formula & space group & system & functional & remark & result \\
\hline
rutile GeO2 & P42/mnm & vanadium substituting for germanium, M_tot = 0 μ_B at q = +1, M_tot = 1 μ_B at q = 0 & HISS & such barriers missed their lab check, and real ones can be far lower & classical barrier for electron capture at charge state +1 (configuration-coordinate diagram) 1.36 eV; nonradiative electron capture barrier in the Marcus approximation, charge state +1 before capture 2.06 eV; classical hole-capture energy barrier from the crossing of the configuration-coordinate curves, initial charge 0 0.01 eV; nonradiative hole capture barrier in the Marcus approximation, charge state 0 before capture 0.02 eV \\
m-HfO2 & - & barium-barium pair (Ba_Hf–Ba_Hf), charge -1, spin 1/2, about C1 symmetry, nucleus: Hf with 7 O at 2.03 to 2.23 Å, 6.57 Å from the atom with the most spin & DFT-HSE06 & this charge is never the stable one; the isotropic part lacks core polarization & Hf-177 isotropic HFCC 2.91 MHz; ¹⁷⁷Hf dipolar HFC A_dip (A∥ = A_iso + 2A_dip) 0.22 MHz \\
wurtzite AlN & P63mc & boron-nitrogen pair (B_Al–N_i), charge +1, spin 1, about Cs symmetry, nucleus: N with 1 N at 1.27 Å and 2 Al at 1.89 Å, part of the defect, 1.27 Å from the atom with the most spin & PBEsol on HSE06 geometries & the ground state is unsure & isotropic hyperfine parameter A_iso of ¹⁴N 4.16 MHz; ¹⁴N anisotropic hyperfine constant b (A∥ = a + 2b) 9.36 MHz; CQ(¹⁴N) -1.42 MHz; net unpaired spin inside the atomic Voronoi polyhedron 0.679 electrons \\
reaction of [Zr(OH)4(H2O)2] with C6H9N3O2 in water to give [Zr(C6H8N3O2)(OH)3] and 3 H2O & - & ligand, in any protonation state: L-histidinate & LC-ωPBE-D3(BJ)/SMD//B3LYP-D4 with no outer waters & not checked against measurements, and ωB97M-V/SMD's mean absolute error on binding constants is 9.3 log units & log Keq at 25 °C 12.7 \\
hexagonal GaN & - & lithium-sulfur pair (Li_Ga–S_N), charge +1, spin 1, about Cs symmetry, nucleus: N with 3 Ga at 1.94 to 1.98 Å and 1 Li at 2.12 Å, with the most spin, mean of 2 alike & DFT-HSE06 & - & isotropic hyperfine parameter A_iso of ¹⁴N 13.4 MHz; ¹⁴N anisotropic hyperfine constant b (A∥ = a + 2b) 18.0 MHz; CQ(¹⁴N) 4.31 MHz; nuclear quadrupole coupling asymmetry η 0.05; net unpaired spin inside the atomic Voronoi polyhedron 0.766 electrons; local s-channel spin population (PAW-sphere projection) 0.019 electrons \\
α-cristobalite SiO2(101) with 2.4 OSiMe3 and 2.4 OH per nm² & - & Cl atom (bonded to Mo; one of 3 alike) of intact adsorbed MoCl5, coverage 0.61 per nm² & r2SCAN+rVV10 & one of several forms of this termination & r(Cl-Mo) 2.27 Å; z coordinate relative to the highest non-hydrogen atom of the slab without adsorbate -0.8 Å \\
Ba:Hf0.5Zr0.5O2 in the antipolar Pbca phase, 3.12 cation% Ba, with compensating V_O on 1.56% of O sites & - & polar-phase (001) in-plane lattice, ε∥ = -3%, this phase in its lowest-energy epitaxial orientation, single quasirandom Zr16Hf15BaO63 supercell & DFT (LDA) & not checked against measurements & shortest lattice parameter of the pseudocubic cell 4.849 Å; intermediate pseudocubic lattice parameter 5.061 Å; longest pseudocubic lattice constant 5.261 Å \\
product complex of the gas-phase protolysis MnCp2 + CH3SH → Mn(CH3S)Cp + CpH & - & sextet & r2SCAN-D4//ωB97X-D3(BJ) & not checked against measurements; a ground state's spin is unsure & H_rel (298 K, separated reactants as zero) -17.6 kJ/mol \\
AlMo3 & Pm-3n & carbon interstitial defect (C_i), p(CH4) = p(H2) = 1 bar, assuming no compound formation & DFT-r2SCAN & not checked against measurements & base-10 logarithm of the solid solubility of carbon at 100 °C in atoms per matrix atom -41.6; base-10 logarithm of the solid solubility of carbon at 400 °C in atoms per matrix atom -20.4; base-10 logarithm of the solid solubility of carbon at 800 °C in atoms per matrix atom -10.3 \\
Ga2O3 (amorphous) & - & O atom (bonded to 3 Ga; 3.09 Å from the defect) at interstitial H (charge -1; as a hydroxyl; nearest metals Ga at 2.4 Å, Ga at 2.4 Å, Ga at 2.5 Å, Ga at 3.0 Å and Ga at 3.2 Å) & DFT-r2SCAN & such values missed their lab check; a learned potential made the glass; metals trap two of the electrons & electric quadrupole coupling constant C_Q of the O-17 nucleus 3.97 MHz; asymmetry parameter of the nuclear quadrupole interaction 0.36 \\
N vacancy with 2 H atoms added near the interface between Al2O3 and GaN(0001) & - & 1.5 Å deep in GaN, interface 1, Ga-face (0001) GaN/Al2O3 & DFT-HSE06 & one site in one model; one charge is only metastable; an unsure charge correction; this method missed its lab check & Fermi level position above the GaN VBM where the stable charge state changes between -1 and -3 3.81 eV; Fermi level position above the GaN VBM where the stable charge state changes between -2 and -3 3.78 eV \\
Si0.5Ge0.5(100) with Si–Ge dimers carrying OH on Si and H on Ge, on alternate sides of the row & - & etch step (*GeH)(*Si)2Si(OH) + H2O(g) → (*GeH)(*Si)Si(OH)2 + *SiH (H2O breaking the Si-Si back bond), initial-state d(Si–O) = 1.66 Å, d(Si–Si) = 2.35, 2.37 Å, d(Si–Ge) = 2.47 Å, 1.22 nm² surface cell & ωB97M-V//r2SCAN+rVV10 with a CCSD(T) cluster correction & not checked against measurements; one random arrangement of the alloy & adsorption energy before reaction (negative if bound) -0.60 eV; energy change from the separated reactants to the product -0.55 eV \\
the aqueous reaction Si(OH)(CH3)(OSiH3)2 + H2O2 → Si(OH)(OCH3)(OSiH3)2 + H2O & - & undissociated molecules at 1 mol/L in pure water, no explicit solvent & r2SCAN-D4/SMD//B3LYP-D4 & checked against only a few measurements & free-energy change ΔG from reactants to products at 25 °C -318.7 kJ/mol \\
Si2N2O/Si(001) stack & - & O atom (bonded to 2 Si at 1.60 to 1.62 Å with an angle of 116°; 2.6 Å from the defect's centre; 4.1 Å into the amorphous Si2N2O from the other interface) at a Si dangling bond (backed by two N and one O) with added OH (charge 0; 3.9 Å into the amorphous Si2N2O from the interface) in a stack & HSE06 ΔSCF & atoms' shifts narrowly missed their lab check; one small model of the interface & O 1s chemical shift relative to the same atom in the absence of the defect 0.39 eV \\
monoclinic (P21/c) Hf0.5Zr0.5O2 with Al on 6.25% of cation sites and Cl on 3.12% of anion sites & - & relaxed lattice parameters and positions (zero stress), one Hf15Zr15Al2O62Cl2 SQS, no configurational averaging & DFT-PBEsol & not checked against measurements & calculated E_gap (counting any defect levels) 3.6 eV \\
hexagonal La2O3 & - & zirconium interstitial defect (Zr_i), at the global minimum of its migration energy profile & DFT-HSE06 & a rival form or path lies close; the supercell may bias an open shell's anisotropy; not checked against measurements & isotropic elastic dipole in charge state +2 with the Fermi level at the VBM (positive for lattice expansion) 9.8 eV \\
the reaction Ni(EtCp)2* → Ni(EtCp)* + (EtCp)* on Al-terminated NiAl(100) & - & - & rev-vdW-DF2 & this method missed its lab check; DFT didn't follow the whole path & transition-state energy relative to the adsorbed reactant 0.37 eV; transition-state energy referenced to the vapor-phase reactant -1.97 eV \\
cubic TiSrO3 & - & lithium interstitial defect (Li_i) & DD-RSH-CAM & - & nearest-neighbour distance dNN of Li (neighbour: O), charge +1 1.87 Å \\
F penetration into Ti5Si3(0001) (Si/Ti termination) & - & 4.2 at./nm² of adsorbed F (2 per simulation cell), weakest-bound atom migrating from the shallower (≤ 2.15 Å) to the deeper (2.15–4.3 Å) subsurface region, most stable site in each, others as surface spectators & RPBE + harmonic transition-state theory on rescaled rev-vdW-DF2 geometries and vibrations & not checked against measurements; run without spin, though it may be magnetic & log₁₀[k(200 °C)/s⁻¹] -2.5; log₁₀[k(300 °C)/s⁻¹] 0.2; log₁₀[k(400 °C)/s⁻¹] 2.0 \\
amorphous InGaZnO4 (cooled at 270 K/ps) & - & O atom (bonded to 3 In; 3.19 Å from the defect) at an O vacancy with one H 4.0 Å away (charge -1; as H on metal; the missing O was bonded to 2 In and 1 Ga; the metals nearest to the vacant site are Zn at 1.7 Å, In at 2.0 Å, In at 2.5 Å, Zn at 3.0 Å and Ga at 3.5 Å) & HSE06 on r2SCAN geometries & such values missed their lab check; a learned potential made the glass; it may ionize in a larger cell; metals trap two of the electrons, and in HSE06 such forms are almost never as stable as charge +1 & electric quadrupole coupling constant C_Q of the O-17 nucleus 4.00 MHz \\
NH2NH adsorbed on the MeCp-precovered Rh(211) surface (1.7 MeCp/nm²) & - & surface cell area 1.78 nm² & rev-vdW-DF2 & the layer has a lower arrangement that the search missed & shortest adsorbate-to-substrate N–Rh bond distance 2.05 Å; adsorbate N–H bond length 1.03 Å; d(N–N) in the adsorbate 1.43 Å \\
Au & Fm-3m & B–vacancy complex, B adjacent to 5 Au & DFT-r2SCAN & - & QTAIM atomic charge q(B) 0.54 e; volume of the B atom's Bader basin 6.9 Å^3 \\
the reaction Ta(NH3)Cp(CO)* → Ta(NH3)(Cp)* + CO* on N-terminated ε-TaN(10-11) & - & - & rev-vdW-DF2 & this method puts whole depositions too far uphill & reaction energy for separately adsorbed reactants and products 0.73 eV \\
MoP & P-6m2 & Re migration by the vacancy mechanism, on Mo's site, paired with a vacancy of Mo & DFT-r2SCAN & this method missed its lab check & diffusion activation energy at constant vacancy concentration 3.96 eV \\
amorphous In-Ga oxide (In:Ga = 3:1) & - & In atom (bonded to 6 O; 3.67 Å from the defect) at an O vacancy with one H 3.6 Å away (charge -1; as H on metal; the missing O was bonded to 3 In and 1 Ga; the metals nearest to the vacant site are Ga at 1.3 Å, In at 1.7 Å, In at 2.6 Å, In at 2.6 Å and In at 3.7 Å) & DFT-r2SCAN & such values missed their lab check, which had only other elements; a learned potential made the glass; metals trap two of the electrons, and in HSE06 such forms are almost never as stable as charge +1; the sign means little, as η is near 1 & ¹¹⁵In NQCC (C_Q) 152 MHz; asymmetry parameter of the nuclear quadrupole interaction 0.94 \\
hydroxylated α-Al2O3(1-102), with 4.1 terminal OH and 4.1 bridging OH per nm² & - & band of the O-H stretch of hydrogen-bonded OH bonded to three Al (the 3rd highest in wavenumber of 3 such; one mode per cell) at the reacting site after the step O-H* + SiMe3(NMe2) → O-SiMe3* + HNMe2, 1.2 nm² cell & DFT-PBEsol & the product may have lower forms & d_avg of the bonds involved in the stretching mode 1.059 Å \\
cubic In2O3 & - & magnesium-zirconium pair (Mg_In–Zr_In), charge 0, on the In site with 6 O at 2.18 Å and the In site with 6 O at 2.13 to 2.23 Å, atom: O with 2 In at 2.13 to 2.20 Å, 1 Zr at 2.14 Å and 1 Mg at 2.20 Å, 2.1 Å from the defect & HSE06 ΔSCF on r2SCAN geometries & such values missed their lab check & O 1s BE shift vs. pristine crystal -0.10 eV \\
layered hexagonal (held flat) AlN with Ca on 12.5% of the cation sites and Sn on 12.5% of the cation sites & - & stress-free, one quasi-random Al36Ca6Sn6N48 cell & HSE06 on r2SCAN+rVV10 geometries & not checked against measurements & total energy relative to the wurtzite structure 241.2 meV per formula unit \\
Ru(0001), with a quarter layer of O in hcp hollows (2×2) & - & band of the antisymmetric Ru-C stretch of CH bonded to two C and Ru (mixed with the skeletal bend at CH bonded to two C and Ru; 2 modes per cell) at the reacting site after the step RuCp2 → Ru(C5H5)* + C5H5*, 1.0 nm² cell & r2SCAN+rVV10 & such values missed their lab check in r2SCAN+rVV10; the product may have lower forms & harmonic wavenumber of the lowest mode in the band 381 cm^-1; max. harmonic freq. in the band 387 cm^-1 \\
interstitial O near the monoclinic HfO2(001)/amorphous SiO2 interface & - & 5.1 Å into the monoclinic HfO2 from interface 2, bonded to 3 Hf + 1 O at charge +2, bonded to 3 Hf at charge -2 & DFT-HSE06 & one site in one model & total spin magnetization in charge state +2 0.00 μ_B; nearest-neighbour distance of the O atom (O–O), q = +2 1.453 Å; IAO partial charge on O (charge state +2) -0.41 e \\
conversion of Al(N(CH3)2)2* and RuF5* into Al(N(CH3)2)2F* and RuF4* on aluminum/ruthenium-terminated RuAl(110) & - & - & harmonic transition-state theory on rev-vdW-DF2 & this method missed its lab check on barriers; a lower path, on which other bonds change too, may exist & log10 of the site-normalized forward rate constant in s⁻¹ at unit coverages, 200 °C 7.5; log10 of the site-normalized forward rate constant in s⁻¹ at unit coverages, 300 °C 8.5; log10 of the site-normalized forward rate constant in s⁻¹ at unit coverages, 400 °C 9.2; log10 of the reverse rate coefficient in s⁻¹ per surface site at 300 °C, for unit coverages of the reacting species -8.9 \\
amorphous In-Zn-O with In:Zn = 1:3 & - & O atom (bonded to 1 In and 3 Zn; 2.76 Å from the defect) at interstitial H (charge -1; as H on metal; nearest metals In at 1.8 Å, Zn at 2.5 Å, Zn at 2.6 Å, Zn at 2.7 Å and Zn at 3.2 Å) & HSE06 on r2SCAN geometries & such values missed their lab check; a learned potential made the glass; usually not the lowest form at this charge & electric quadrupole coupling constant C_Q of the O-17 nucleus 1.46 MHz \\